DFT-r2SCAN predicts that Ga2Ti5N3 [R-3m] has a field gradient Vzz (Ga) of -14.6 ×10²¹ V/m², a field gradient's asymmetry (Ga) of 0.00, a quadrupole coupling size (Ga) of 60.4 MHz and a highest NQR line (Ga) of 30.2 MHz.
r2SCAN+U+rVV10 gives Cs3Cu2MnCl9 [P-3m1] a field gradient Vzz (Cu) of 0.05 ×10²¹ V/m², a field gradient's asymmetry (Cu) of 0.00, a quadrupole coupling size (Cu) of 0.278 MHz, a highest NQR line (Cu) of 0.139 MHz and a field gradient Vzz (Mn) of -0.01 ×10²¹ V/m².
r2SCAN+U predicts that γ-Ni2SiO4 has a field gradient Vzz (O) of 7.58 ×10²¹ V/m², a field gradient's asymmetry (O) of 0.00, a quadrupole coupling size (O) of 4.69 MHz and a highest NQR line (O) of 1.41 MHz.
DFT-r2SCAN predicts that Y4ScS5 [I4/mmm] has a field gradient Vzz (Sc) of -1.59 ×10²¹ V/m², a field gradient's asymmetry (Sc) of 0.00, a quadrupole coupling size (Sc) of 8.44 MHz and a highest NQR line (Sc) of 1.81 MHz.
DFT-r2SCAN predicts that AgSb2O6 [C2/m] has a field gradient Vzz (Ag) of 16.3 ×10²¹ V/m², a field gradient's asymmetry (Ag) of 0.02, a field gradient Vzz (Sb) of 6.62 ×10²¹ V/m², a field gradient's asymmetry (Sb) of 0.89, a quadrupole coupling size (Sb) of 86.9 MHz and a highest NQR line (Sb) of 23.4 MHz.
DFT-r2SCAN gives LaMg3Co [P21/m] a field gradient Vzz (La) of 18.6 ×10²¹ V/m², a field gradient's asymmetry (La) of 0.12, a quadrupole coupling size (La) of 92.7 MHz, a highest NQR line (La) of 19.8 MHz, a field gradient Vzz (Co) of 10.3 ×10²¹ V/m² and a field gradient's asymmetry (Co) of 0.32.
DFT-r2SCAN predicts that perovskite ThTaN3 has a field gradient Vzz (Th) of 0.00 ×10²¹ V/m², a field gradient Vzz (Ta) of 0.00 ×10²¹ V/m², a field gradient Vzz (N) of -4.23 ×10²¹ V/m², a field gradient's asymmetry (N) of 0.00, a quadrupole coupling size (N) of 2.09 MHz and a highest NQR line (N) of 1.57 MHz.
r2SCAN+rVV10 gives Eu2CdP2 [Cmc21] a field gradient Vzz (Cd) of 5.80 ×10²¹ V/m² and a field gradient's asymmetry (Cd) of 0.61.
DFT-r2SCAN gives Ca2Fe2P2N [C2/m] a field gradient Vzz (P) of 0.86 ×10²¹ V/m², a field gradient's asymmetry (P) of 0.26, a field gradient Vzz (N) of -1.17 ×10²¹ V/m², a field gradient's asymmetry (N) of 0.18, a quadrupole coupling size (N) of 0.579 MHz and a highest NQR line (N) of 0.461 MHz.
r2SCAN+rVV10 predicts that Sc4SnBiTe2 [P2/m] has a field gradient Vzz (Sn) of -0.54 ×10²¹ V/m², a field gradient's asymmetry (Sn) of 0.47, a field gradient Vzz (Bi) of 0.94 ×10²¹ V/m², a field gradient's asymmetry (Bi) of 0.74, a quadrupole coupling size (Bi) of 9.57 MHz and a highest NQR line (Bi) of 1.52 MHz.
DFT-r2SCAN gives Pa2H2SeS [P-3m1] a field gradient Vzz (S) of 0.23 ×10²¹ V/m², a field gradient's asymmetry (S) of 0.00, a quadrupole coupling size (S) of 0.381 MHz and a highest NQR line (S) of 0.190 MHz.
DFT-r2SCAN predicts that La2Ga4O9 [Pbam] has a field gradient Vzz (La) of -32.1 ×10²¹ V/m², a field gradient's asymmetry (La) of 0.02, a quadrupole coupling size (La) of 160 MHz and a highest NQR line (La) of 34.3 MHz.